Q: What does DFT (r2SCAN) give for polar orthorhombic (Pca21) ZrO2 with Al on 6.25% of the cation sites and compensating vacancies on 1.56% of the O sites (clamped to the polar phase's (111) plane at +2% biaxial strain, in its own lowest orientation, one quasi-random Zr30Al2O63 cell) (remark: not checked against measurements; the polar phase is strongly distorted; the best-oriented polar phase is strongly distorted)?
A: The energy relative to the polar Pca21 film is 0.0 meV per formula unit.

Task: estimate the r2SCAN+rVV10 result for Hf0.5Zr0.5O2:Sc (6.25 cat%) in the monoclinic P21/c phase with compensating V_O on 1.56% of sites (-1% biaxial strain relative to the polar phase's (111) plane, lowest-energy orientation for this phase, one Hf15Zr15Sc2O63 SQS cell) (remark: not checked against measurements; the monoclinic phase is strongly distorted).
Answer: energy relative to the polar Pca21 film 27.3 meV per formula unit

Q: What does DFT-PBEsol give for monoclinic (P21/c) ZrO2 with Ca on 3.12% of the cation sites and compensating vacancies on 1.56% of the O sites (clamped to the polar phase's (001) plane at +1% biaxial strain, in its own lowest orientation, one quasi-random Zr31CaO63 cell) (remark: not checked against measurements)?
A: The energy relative to the polar Pca21 film is -46.1 meV per formula unit.

Q: What does r2SCAN+rVV10 give for the P21/c monoclinic phase of Hf0.5Zr0.5O2 with Ge dopants occupying 6.25% of cation sites (+1% biaxial strain relative to the polar phase's (111) plane, lowest-energy orientation for this phase, one Hf15Zr15Ge2O64 SQS cell) (remark: not checked against measurements; the monoclinic phase is strongly distorted)?
A: The energy relative to the polar Pca21 film is 35.3 meV per formula unit.

Task: estimate the r2SCAN+rVV10 result for polar orthorhombic (Pca21) ZrO2 with Ce on 6.25% of the cation sites (+3% biaxial strain relative to the polar phase's (111) plane, lowest-energy orientation for this phase, one Zr30Ce2O64 SQS cell) (remark: not checked against measurements).
Answer: energy relative to the polar Pca21 film 0.0 meV per formula unit

Task: estimate the DFT (r2SCAN) result for antipolar orthorhombic (Pbca) ZrO2 doped with 6.25 cat.% Y, charge-compensated by oxygen vacancies on 1.56% of the O sites (-2% biaxial strain relative to the polar phase's (111) plane, lowest-energy orientation for this phase, one Zr30Y2O63 SQS cell) (remark: not checked against measurements).
Answer: energy relative to the polar Pca21 film -6.5 meV per formula unit

Task: estimate the DFT (r2SCAN) result for polar orthorhombic (Pca21) HfO2 with Ti on 6.25% of the cation sites (0% biaxial strain relative to the polar phase's (111) plane, lowest-energy orientation for this phase, one Hf30Ti2O64 SQS cell) (remark: not checked against measurements).
Answer: energy relative to the polar Pca21 film 0.0 meV per formula unit

Task: estimate the DFT (r2SCAN) result for the P21/c monoclinic phase of Hf0.5Zr0.5O2 with Ce dopants occupying 6.25% of cation sites (+1% biaxial strain relative to the polar phase's (001) plane, lowest-energy orientation for this phase, one Hf15Zr15Ce2O64 SQS cell) (remark: not checked against measurements).
Answer: energy relative to the polar Pca21 film -36.2 meV per formula unit

Q: What does DFT (r2SCAN) give for tetragonal-phase HfO2 with space group P42/nmc (epitaxially strained to the (101) plane of the polar phase at -1% biaxial strain, in its own lowest-energy orientation) (remark: the same calculation in r2SCAN+rVV10 missed its lab check)?
A: The energy relative to the polar Pca21 film is 86.5 meV per formula unit.

Task: estimate the DFT-PBEsol result for the polar Pca2₁ phase of HfO2 with 3.12 cat.% Ba and compensating vacancies on 1.56% of O sites (+3% biaxial strain relative to the polar phase's (001) plane, lowest-energy orientation for this phase, one Hf31BaO63 SQS cell) (remark: not checked against measurements).
Answer: energy relative to the polar Pca21 film -26.1 meV per formula unit

Task: estimate the DFT-PBEsol result for the polar Pca2₁ phase of HfO2 with 3.12 cat.% Sr and compensating vacancies on 1.56% of O sites (+3% biaxial strain relative to the polar phase's (001) plane, lowest-energy orientation for this phase, one Hf31SrO63 SQS cell) (remark: not checked against measurements).
Answer: energy relative to the polar Pca21 film -25.2 meV per formula unit

Q: What does HSE06 on r2SCAN+rVV10 geometries give for antipolar orthorhombic (Pbca) Hf0.5Zr0.5O2 doped with 6.25 cat.% Gd, charge-compensated by oxygen vacancies on 1.56% of the O sites (+1% biaxial strain relative to the polar phase's (001) plane, lowest-energy orientation for this phase, one Hf15Zr15Gd2O63 SQS cell) (remark: not checked against measurements)?
A: The energy relative to the polar Pca21 film is -6.6 meV per formula unit.

Q: What does HSE06 on r2SCAN+rVV10 geometries give for antipolar orthorhombic (Pbca) HfO2 doped with 3.12 cat.% Mg, charge-compensated by oxygen vacancies on 1.56% of the O sites (-1% biaxial strain relative to the polar phase's (001) plane, lowest-energy orientation for this phase, one Hf31MgO63 SQS cell) (remark: not checked against measurements)?
A: The energy relative to the polar Pca21 film is -18.4 meV per formula unit.

Q: What does r2SCAN+rVV10 give for antipolar orthorhombic (Pbca) Hf0.5Zr0.5O2 with Y on 6.25% of the cation sites and compensating vacancies on 1.56% of the O sites (clamped to the polar phase's (111) plane at -3% biaxial strain, in its own lowest orientation, one quasi-random Hf15Zr15Y2O63 cell) (remark: not checked against measurements)?
A: The energy relative to the polar Pca21 film is -13.0 meV per formula unit.

Task: estimate the DFT (LDA) result for the polar Pca2₁ phase of Hf0.5Zr0.5O2 with 6.25 cat.% La and compensating vacancies on 1.56% of O sites (-3% biaxial strain relative to the polar phase's (111) plane, lowest-energy orientation for this phase, one Hf15Zr15La2O63 SQS cell) (remark: not checked against measurements).
Answer: energy relative to the polar Pca21 film -1.2 meV per formula unit

Task: estimate the r2SCAN+rVV10 result for tetragonal Hf0.5Zr0.5O2:Ti (P42/nmc, Ti at 6.25% of cations) (0% biaxial strain relative to the polar phase's (001) plane, lowest-energy orientation for this phase, one Hf15Zr15Ti2O64 SQS cell) (remark: this method missed its lab check).
Answer: energy relative to the polar Pca21 film 41.5 meV per formula unit

Q: What does DFT (LDA) give for antipolar orthorhombic (Pbca) HfO2 with Ca on 3.12% of the cation sites and compensating vacancies on 1.56% of the O sites (clamped to the polar phase's (111) plane at +2% biaxial strain, in its own lowest orientation, one quasi-random Hf31CaO63 cell) (remark: not checked against measurements)?
A: The energy relative to the polar Pca21 film is -6.2 meV per formula unit.

Q: What does DFT (r2SCAN) give for Ce-doped orthorhombic Pbcn HfO2 with 6.25% of cation sites doped (+3% biaxial strain relative to the polar phase's (111) plane, lowest-energy orientation for this phase, one Hf30Ce2O64 SQS cell) (remark: not checked against measurements)?
A: The energy relative to the polar Pca21 film is -6.8 meV per formula unit.

Task: estimate the DFT (r2SCAN) result for Mg-doped tetragonal (P42/nmc) ZrO2 with Mg on 3.12% of cation sites and compensating vacancies on 1.56% of O sites (0% biaxial strain relative to the polar phase's (001) plane, lowest-energy orientation for this phase, one Zr31MgO63 SQS cell) (remark: the same calculation in r2SCAN+rVV10 missed its lab check).
Answer: energy relative to the polar Pca21 film 25.7 meV per formula unit

Task: estimate the DFT (r2SCAN) result for Al-doped tetragonal (P42/nmc) Hf0.5Zr0.5O2 with Al on 6.25% of cation sites and compensating vacancies on 1.56% of O sites (-2% biaxial strain relative to the polar phase's (111) plane, lowest-energy orientation for this phase, one Hf15Zr15Al2O63 SQS cell) (remark: the same calculation in r2SCAN+rVV10 missed its lab check; the polar phase is strongly distorted; the tetragonal cell is distorted, and is tetragonal only on average).
Answer: energy relative to the polar Pca21 film -13.0 meV per formula unit

Task: estimate the DFT-PBEsol result for the polar Pca2₁ phase of ZrO2 with 6.25 cat.% Sc and compensating vacancies on 1.56% of O sites (+3% biaxial strain relative to the polar phase's (001) plane, lowest-energy orientation for this phase, one Zr30Sc2O63 SQS cell) (remark: not checked against measurements).
Answer: energy relative to the polar Pca21 film -21.4 meV per formula unit

Task: estimate the DFT-PBEsol result for Y/Ta co-substituted ZrO2 (monoclinic, P21/c) with cation fractions of 6.25% and 6.25%, respectively (0% biaxial strain relative to the polar phase's (001) plane, lowest-energy orientation for this phase, one Zr28Y2Ta2O64 SQS cell) (remark: not checked against measurements).
Answer: energy relative to the polar Pca21 film -41.8 meV per formula unit

Task: estimate the HSE06 on r2SCAN+rVV10 geometries result for ZrO2 in the polar orthorhombic Pca2_1 phase (epitaxially strained to the (111) plane of the polar phase at -2% biaxial strain, in its own lowest-energy orientation) (remark: not checked against measurements).
Answer: energy relative to the polar Pca21 film -0.4 meV per formula unit

Task: estimate the r2SCAN+rVV10 result for polar orthorhombic (Pca21) HfO2 with Al on 6.25% of the cation sites and compensating vacancies on 1.56% of the O sites (clamped to the polar phase's (111) plane at -2% biaxial strain, in its own lowest orientation, one quasi-random Hf30Al2O63 cell) (remark: not checked against measurements; the polar phase is strongly distorted; the best-oriented polar phase is strongly distorted).
Answer: energy relative to the polar Pca21 film 0.0 meV per formula unit

Q: What does DFT (r2SCAN) give for antipolar orthorhombic (Pbca) ZrO2 with Ge on 6.25% of the cation sites (clamped to the polar phase's (111) plane at 0% biaxial strain, in its own lowest orientation, one quasi-random Zr30Ge2O64 cell) (remark: not checked against measurements)?
A: The energy relative to the polar Pca21 film is 27.0 meV per formula unit.

Q: What does r2SCAN+rVV10 give for Gd-doped tetragonal (P42/nmc) ZrO2 with Gd on 6.25% of cation sites and compensating vacancies on 1.56% of O sites (-2% biaxial strain relative to the polar phase's (001) plane, lowest-energy orientation for this phase, one Zr30Gd2O63 SQS cell) (remark: this method missed its lab check)?
A: The energy relative to the polar Pca21 film is -15.3 meV per formula unit.

Task: estimate the DFT (LDA) result for Hf0.5Zr0.5O2:Ca (3.12 cat%) in the monoclinic P21/c phase with compensating V_O on 1.56% of sites (-1% biaxial strain relative to the polar phase's (001) plane, lowest-energy orientation for this phase, one Zr16Hf15CaO63 SQS cell) (remark: not checked against measurements).
Answer: energy relative to the polar Pca21 film -26.2 meV per formula unit

Task: estimate the HSE06 on r2SCAN+rVV10 geometries result for Hf0.5Zr0.5O2 in the polar orthorhombic Pca2_1 phase (+3% biaxial strain relative to the polar phase's (001) plane, lowest-energy orientation for this phase, one Hf16Zr16O64 SQS cell) (remark: not checked against measurements).
Answer: energy relative to the polar Pca21 film -21.2 meV per formula unit

Task: estimate the DFT (r2SCAN) result for Hf0.5Zr0.5O2:Mg (3.12 cat%) in the monoclinic P21/c phase with compensating V_O on 1.56% of sites (+1% biaxial strain relative to the polar phase's (111) plane, lowest-energy orientation for this phase, one Zr16Hf15MgO63 SQS cell) (remark: not checked against measurements).
Answer: energy relative to the polar Pca21 film 22.5 meV per formula unit

Task: estimate the DFT (LDA) result for antipolar orthorhombic (Pbca) ZrO2 doped with 3.12 cat.% Sr, charge-compensated by oxygen vacancies on 1.56% of the O sites (-3% biaxial strain relative to the polar phase's (001) plane, lowest-energy orientation for this phase, one Zr31SrO63 SQS cell) (remark: not checked against measurements).
Answer: energy relative to the polar Pca21 film -83.7 meV per formula unit